Simulation summary

When Li$_5$NCl$_2$ (R$\bar{3}$m) (uniaxially strained by -0.75% along [1$\bar{1}$00]) is calculated with PBEsol, the strain energy is 0.188 meV/atom and the uniaxial stress (tension positive) is -0.600 GPa.

When 4H-Ge (biaxially strained by -1.5% in the (0001) plane) is calculated with rSCAN, the strain energy is 6.254 meV/atom and the mean in-plane stress σ$_∥$ (positive = tensile) is -2.967 GPa.

We ran PBE on In$_2$GaAs$_3$ (Imm2) (biaxially strained by -1% in the (001) plane) and found that its strain energy is 1.566 meV/atom and its mean in-plane stress σ$_∥$ (positive = tensile) is -0.826 GPa.

When C54 TiSi2 (Fddd) (+1.5% biaxial strain in the (001) plane) is calculated with PET-OMAD-S (machine-learned potential), the strain energy is 5.362 meV/atom and the mean in-plane stress σ$_∥$ (positive = tensile) is 4.051 GPa.

We ran PBEsol on Ga$_3$Al$_2$As$_4$Sb (R3m) (biaxially strained by +0.8% in the (0001) plane) and found that its strain energy is 1.277 meV/atom and its mean in-plane stress σ$_∥$ (positive = tensile) is 1.119 GPa.

When ordered In$_{0.25}$Al$_{0.75}$P (P3m1) (biaxially strained by +3% in the (11$\bar{2}$0) plane) is calculated with GFN1-xTB (tight binding), the strain energy is 16.57 meV/atom and the mean in-plane stress σ$_∥$ (positive = tensile) is 3.820 GPa.

We ran rigid-ion Morse (force field) on Li8SiGeO8 (Amm2) (+1% uniaxial strain along [010]) and found that its strain energy is 0.357 meV/atom and its uniaxial stress (tension positive) is 1.211 GPa.

We ran PBE on Cu2ZnSnS4 (I-4) (-1.5% uniaxial strain along [001]) and found that its strain energy is 0.721 meV/atom and its uniaxial stress (tension positive) is -0.733 GPa.

We ran PBEsol on Sn4S5Se3 (Cm) (-0.8% uniaxial strain along [100]) and found that its strain energy is 0.336 meV/atom and its uniaxial stress (tension positive) is -0.511 GPa.

We ran SevenNet-0 (machine-learned potential) on Sb2FeGaO6 (R3) (-3% biaxial strain in the (0001) plane) and found that its strain energy is 14.33 meV/atom and its mean in-plane stress σ$_∥$ (positive = tensile) is -6.309 GPa.

When PtRh$_2$Ni$_3$Al$_6$ (Pmm2) (biaxially strained by +3% in the (100) plane) is calculated with PET-MAD-S 1.6 (machine-learned potential), the strain energy is 12.93 meV/atom and the mean in-plane stress σ$_∥$ (positive = tensile) is 5.826 GPa.

We ran r²SCAN+D3(BJ) on Ca$_2$TiSiO$_6$ (Fm$\bar{3}$m) ((001) biaxial strain, ε$_∥$ = +4.5%, ε$_⊥$ = 0) and found that its strain energy is 58.61 meV/atom and its mean in-plane stress σ$_∥$ (positive = tensile) is 18.42 GPa.

When Pb$_3$Se$_2$Te (C2/m) (biaxially strained by -1% in the (001) plane) is calculated with LDA, the strain energy is 1.615 meV/atom and the mean in-plane stress σ$_∥$ (positive = tensile) is -0.852 GPa.

When ZnTe (uniaxially strained by +1.5% along [110]) is calculated with PBE, the strain energy is 1.112 meV/atom and the uniaxial stress (tension positive) is 0.866 GPa.

When In$_3$Ga$_2$P$_2$As$_3$ (R3m) ((0001) biaxial strain, ε$_∥$ = +1%, ε$_⊥$ = 0) is calculated with PBEsol, the strain energy is 2.324 meV/atom and the mean in-plane stress σ$_∥$ (positive = tensile) is 1.456 GPa.

We ran MACE-MPA-0 (machine-learned potential) on Pb$_2$NbTiO$_6$ (P4/mmm) (uniaxial ε_[110] = +3%, ε$_⊥$ = 0) and found that its strain energy is 9.040 meV/atom and its uniaxial stress (tension positive) is 7.077 GPa.

We ran SevenNet-0 (machine-learned potential) on InNO$_4$ (P3$_2$21) (uniaxial ε_[11$\bar{2}$0] = -3%, ε$_⊥$ = 0) and found that its strain energy is 2.252 meV/atom and its uniaxial stress (tension positive) is -2.456 GPa.

When ZrN (P63/mmc) (+1% uniaxial strain along [0001]) is calculated with SevenNet-l3i5 (machine-learned potential), the strain energy is 1.465 meV/atom and the uniaxial stress (tension positive) is 3.822 GPa.

When Mg$_2$OsH$_6$ (Fm$\bar{3}$m) (biaxially strained by +1% in the (111) plane) is calculated with SevenNet-0 (machine-learned potential), the strain energy is 0.631 meV/atom and the mean in-plane stress σ$_∥$ (positive = tensile) is 1.184 GPa.

We ran PET-MAD-S 1.6 (machine-learned potential) on BaSrHfZrO$_6$ (R$\bar{3}$m) (uniaxially strained by +2% along [1$\bar{1}$00]) and found that its strain energy is 4.023 meV/atom and its uniaxial stress (tension positive) is 4.479 GPa.

We ran vdW-DF-C09 on BaSrZrTiO6 (Pmm2) (-1.5% uniaxial strain along [001]) and found that its strain energy is 2.228 meV/atom and its uniaxial stress (tension positive) is -3.565 GPa.

When a two-dimensional crystal of TiBr$_3$ (uniaxial strain ε$_{xx}$ = -0.75%, x ∥ shortest lattice vector) is calculated with PET-OMat-S (machine-learned potential), the strain energy is 0.127 meV/atom and the uniaxial membrane stress (negative in compression) is -0.125 N/m.

When GaAl2As3 (P3m1) (+2% biaxial strain in the (11-20) plane) is calculated with r2SCAN, the strain energy is 8.979 meV/atom and the mean in-plane stress σ$_∥$ (positive = tensile) is 3.111 GPa.

We ran MACE-MPA-0 (machine-learned potential) on LiAg$_3$Rh$_2$O$_6$ (C2/m) (uniaxially strained by +4.5% along [001]) and found that its strain energy is 11.43 meV/atom and its uniaxial stress (tension positive) is 6.552 GPa.